SnLuSbO6 (#149) by r²SCAN → modulus of rigidity (G) 83 GPa, E-modulus 214 GPa
Tc2Si (#11) by r²SCAN → modulus of rigidity (G) 100 GPa, E-modulus 267 GPa
Ni3Ti7 (#186) by r²SCAN → modulus of rigidity (G) 37 GPa, E-modulus 101 GPa
pentatungsten trisilicide (#140) by r²SCAN → modulus of rigidity (G) 137 GPa, E-modulus 354 GPa
Nb5Sr2O9 (#123) by r²SCAN → modulus of rigidity (G) 109 GPa, E-modulus 276 GPa
SnGeO4 (#65) by GGA-PBEsol → modulus of rigidity (G) 105 GPa, E-modulus 270 GPa
CrIn2S4 (#74) by r²SCAN → modulus of rigidity (G) 24 GPa, E-modulus 65 GPa
Zn4Pd4La3 (#71) by r²SCAN → modulus of rigidity (G) 19 GPa, E-modulus 52 GPa
Co2As2O5 (C2/c) by r2SCAN+U → modulus of rigidity (G) 22 GPa, E-modulus 56 GPa
SnPb2SrTe4 (#166) by r²SCAN → modulus of rigidity (G) 25 GPa, E-modulus 62 GPa
Sr4FeIrO8 (Cmmm) by r²SCAN → modulus of rigidity (G) 58 GPa, E-modulus 150 GPa
RuV2B2 (#65) by r²SCAN → modulus of rigidity (G) 211 GPa, E-modulus 511 GPa